Ni8P [I4/mmm] by DFT (r2SCAN) -> lightness (L*) 85, CIELAB a* (+ red, − green) -1, CIE b* 3, C* 3
Nb12IrIn3 [Pmmm] by DFT (r2SCAN) -> lightness (L*) 83, CIELAB a* (+ red, − green) 1, CIE b* 3, C* 4
Mg3HfRh4 [P4/mmm] by DFT (r2SCAN) -> lightness (L*) 80, CIELAB a* (+ red, − green) 0.00, CIE b* 6, C* 6
CaAlAs [Cmcm] by DFT (r2SCAN) -> lightness (L*) 68, CIELAB a* (+ red, − green) -1, CIE b* -5, C* 5